Calculated properties

compound & system & method & result \\
\hline
antipolar Pbca phase of Hf$_{0.5}$Zr$_{0.5}$O$_{2}$ with Y and Ta substituted on 6.25% and 6.25% of the cation sites, respectively & clamped to the polar phase's (001) plane at 0% biaxial strain, in its own lowest orientation, one quasi-random Hf14Zr14Y2Ta2O64 cell & r²SCAN+rVV10 & effective coordination number of Y 6.8; mean bond length of Y 2.260 Å; effective coordination number of Hf 6.8; mean bond length of Hf 2.135 Å; effective coordination number of Zr 6.8; mean bond length of Zr 2.147 Å \\
HfO$_{2}$:Y (Pca2₁, 6.25% cation-site substitution, 1.56% of O sites vacant for charge balance) & clamped to the polar phase's (111) plane at +1% biaxial strain, in its own lowest orientation, one quasi-random Hf30Y2O63 cell & r²SCAN+rVV10 & effective coordination number of Y 6.4; mean bond length of Y 2.263 Å; effective coordination number of Hf 6.6; mean bond length of Hf 2.135 Å; effective coordination number of O 3.4; mean bond length of O 2.139 Å \\